Computed values

Calculations on a Zn atom (bonded to 4 O at 1.86 to 2.08 Å) in a-InGaZnO4 (no defects, quench #4) with LAK on r²SCAN geometries (remark: such values missed their lab check; a learned potential made the glass) yield a ⁶⁷Zn quadrupolar coupling constant C_Q of -21.7 MHz.
Calculations on a Zn atom (bonded to 5 O at 1.95 to 2.38 Å) in a-Ga-Zn-O (cation ratio Ga:Zn = 1:2) (no defects, quench #2) with r2SCAN (remark: such values missed their lab check; a learned potential made the glass) yield a ⁶⁷Zn quadrupolar coupling constant C_Q of 22.9 MHz and a ηQ of 0.31.
With HSE06 on r²SCAN geometries, we obtain for a Zn atom (bonded to 4 O; 3.45 Å from the defect) at an O vacancy holding two H (charge +2; as one H on metal and a hydroxyl; the missing O was bonded to 2 In and 2 Zn; nearest metals Zn at 1.9 Å, In at 2.0 Å, In at 2.3 Å, Zn at 3.0 Å and Zn at 3.5 Å) in a-In-Zn-O (cation ratio In:Zn = 1:2) (remark: such values missed their lab check; a learned potential made the glass) a ⁶⁷Zn quadrupolar coupling constant C_Q of -28.1 MHz.
With r2SCAN, we obtain for a Zn atom (bonded to 4 O; 3.80 Å from the defect) at an O vacancy (charge 0; the missing O was bonded to 1 Ga and 2 Zn; nearest metals Ga at 1.5 Å, Zn at 1.7 Å, Zn at 1.7 Å, Zn at 3.4 Å and Zn at 3.4 Å) in amorphous In-Ga-Zn oxide (In:Ga:Zn = 1:1:4) (remark: such values missed their lab check; a learned potential made the glass) a ⁶⁷Zn quadrupolar coupling constant C_Q of 20.7 MHz and a ηQ of 0.32.
With LAK on r²SCAN geometries, we obtain for a Zn atom (bonded to 4 O; 3.99 Å from the defect) at an O vacancy (charge +2; the missing O was bonded to 1 In and 3 Zn; nearest metals In at 2.1 Å, Zn at 2.3 Å, Zn at 2.7 Å, Zn at 3.1 Å and Zn at 3.2 Å) in a-In-Zn-O (cation ratio In:Zn = 1:3) (remark: such values missed their lab check; a learned potential made the glass) a ⁶⁷Zn quadrupolar coupling constant C_Q of -18.4 MHz.
Calculations on a Zn atom (bonded to 3 O; 3.61 Å from the defect) at an O vacancy (charge +2; the missing O was bonded to 2 In and 2 Zn; nearest metals In at 2.0 Å, Zn at 2.4 Å, In at 2.7 Å, Zn at 2.8 Å and In at 3.4 Å) in amorphous In-Ga-Zn oxide (In:Ga:Zn = 4:1:1) with HSE06 on r²SCAN geometries (remark: such values missed their lab check; a learned potential made the glass; includes a lasting rearrangement of the glass) yield a ⁶⁷Zn quadrupolar coupling constant C_Q of 56.3 MHz.
Calculations on a Zn atom (bonded to 4 O at 1.94 to 2.05 Å) in amorphous 2:3:1 indium-gallium-zinc oxide (no defects, quench #1) with r²SCAN with semicore states (remark: such values missed their lab check; a learned potential made the glass) yield a ⁶⁷Zn quadrupolar coupling constant C_Q of 31.8 MHz.
With r²SCAN with semicore states, we obtain for a Zn atom (bonded to 4 O at 1.93 to 2.25 Å) in amorphous 5:1:6 indium-gallium-zinc oxide (no defects, quench #2) (remark: such values missed their lab check; a learned potential made the glass) a ⁶⁷Zn quadrupolar coupling constant C_Q of 27.1 MHz.
Calculations on a Zn atom (bonded to 4 O at 1.90 to 2.16 Å) in a-In-Zn-O (cation ratio In:Zn = 1:1) (no defects, quench #2) with LAK on r²SCAN geometries (remark: such values missed their lab check; a learned potential made the glass) yield a ⁶⁷Zn quadrupolar coupling constant C_Q of 35.5 MHz.
Calculations on a Zn atom (bonded to 3 O; 3.10 Å from the defect) at an O vacancy (charge 0; the missing O was bonded to 1 In and 2 Ga; nearest metals Ga at 1.5 Å, Ga at 1.6 Å, In at 2.3 Å, Zn at 3.1 Å and Ga at 3.4 Å) in amorphous 1:1:2 indium-gallium-zinc oxide with LAK on r²SCAN geometries (remark: such values missed their lab check; a learned potential made the glass) yield a ⁶⁷Zn quadrupolar coupling constant C_Q of 54.0 MHz.
Calculations on a Zn atom (bonded to 4 O at 1.95 to 2.03 Å) in amorphous In-Ga-Zn oxide (In:Ga:Zn = 5:1:3) (defect-free, quenched sample 1) with HSE06 on r²SCAN geometries (remark: such values missed their lab check; a learned potential made the glass; the sign means little, as η is near 1) yield a ⁶⁷Zn quadrupolar coupling constant C_Q of -14.3 MHz.